compound; symmetry; case; method; remark; result
Sc3Rh3GeAs2; P-62m; (11-21) surface, ending in 2 As over 2 Sc and, on the other side, ending in RhGe over Sc; r²SCAN; -; "mean surface energy γ 1.31 J/m2; mean direction-averaged surface stress (tensile positive) 1.5 N/m"
Ba3Sb; P21/m; -; r²SCAN+rVV10; -; cell volume per atom 54.4 Å^3/atom
(GdxHo1−x)2Ti2O7 (x = 0.75); Fd-3m; random solid solution; HSE06; "The cell didn't keep the structure that is given, since the atoms of one kind of site moved 0.09 Å together, so its values are those of a distorted form; 4f levels left out"; calculated energy gap 4.46 eV
Zr5Pb3Sb (11-22) surface; P6_3/mcm; Pb-terminated, with 2 Zr beneath; r²SCAN; -; shift of the outer Pb atoms toward the vacuum, relative to the slab midplane 0.01 angstrom
Ca2Bi (101) surface; I4/mmm; terminated by a half-occupied layer of Ca, with Ca and Bi beneath; r²SCAN+rVV10; -; isotropic surface stress f (tensile positive) 0.2 N/m
Hg2PBrCl; C2/m; Cl vacancy; r²SCAN+rVV10 with HSE06 band edges; -; "ε(+/-) − Ev 1.63 eV; Ec − ε(+/-) 0.51 eV"
RbBiSiS4 (010) surface; P2_1/c; terminated by a half-occupied layer of S, with a half-occupied layer of S and S beneath; r²SCAN+rVV10; -; "energy of filled surface states above the top of the valence band 0.59 eV; surface LUMO depth below the bulk conduction band minimum 0.19 eV; isotropic surface stress f (tensile positive) 0.1 N/m"
2H-MoSe2; -; molybdenum antisite on the selenium site, in the growth that favours it most; r²SCAN+rVV10 with HSE06 band edges; The perfect crystal gains by a distortion that a defect or a carrier set off in another calculation, so it is probably unstable at 0 K, and these numbers are for the undistorted form; ΔHf (EF = E_VBM + Eg/2) 3.69 eV
rhombohedral YOF; -; diffusion of interstitial hydrogen, singly positive; RPA+ on r²SCAN's orbitals; this method missed its lab check; ΔEm for migration in the (0 0 1) plane 0.45 eV
LaAu2In2 (001) surface; I4/mmm; terminated by 2 In, with Au beneath and, on the other side, Au-terminated, with La beneath; r²SCAN; -; "mean surface energy γ 1.17 J/m2; mean direction-averaged surface stress (tensile positive) 0.8 N/m"
YCmCl6; C2; -; r²SCAN+rVV10; -; "total moment μ_tot 7 μB per formula unit; net magnetization 0.33 T"
AgCuF3; P-1; neutral vacancy on the silver sublattice, site 2i at 0.46 0.01 0.75, Ag-rich; r²SCAN; -; energy of formation with atoms fixed at their unrelaxed positions 1.34 eV
VS2; P63/mmc; -; HSE06; -; calculated monolayer bandgap Eg 0.58 eV
Li3NbO4; P2/c; fluorine-on-oxygen substitution, site 4g at 0.26 0.14 0.02; r²SCAN with HSE06 band edges; -; "number of unpaired electrons in the +1 charge state 0.00; number of unpaired electrons in the 0 charge state 1; number of unpaired electrons in the -1 charge state 0.00"
triclinic ZnMoO4 (010) surface; -; O-terminated, with 2 O and Mo beneath, from the bulk band edges; r²SCAN; -; ionization energy 8.80 eV
Pr2USe5 (100) surface; Pnma; terminated by a half-occupied layer of Se, with U beneath; r²SCAN+rVV10; -; shift of the outer Se atoms toward the vacuum, relative to the slab midplane -0.11 angstrom